Calculations on Rb2K2CdP2 (R-3m) with GGA-PBEsol yield a Debye temperature (elastic) of 170.0 K.